Calculated properties

Lead incorporated on the silver sublattice in CsAgTeS$_3$ (space group P2$_1$/c) (1 of 4 replaced) was studied in LDA (remark: doubtful: it includes the strain energy of another functional's geometry), where its substitution energy equals 0.55 eV. Within HSE06, Al substituting for Ge in Co5Ge3 (space group P63/mcm) (1 in 12) (remark: doubtful: it includes the strain energy of another functional's geometry) is found to have a substitution energy of -1.85 eV. Within HSE06, gallium incorporated on the titanium sublattice in calcium titanium oxide (CaTi$_2$O$_4$) (space group Cmcm) (1 of 12 replaced) (remark: doubtful: the cell isn't fully relaxed) is found to have a substitution energy of 3.40 eV. Within PET-MAD-S 1.6 (machine-learned potential), cadmium on the copper site (site 1 of 2) in kesterite ZnCu₂GeS₄ (space group I4̄) (1 in 8) is found to have a substitution energy of 0.12 eV.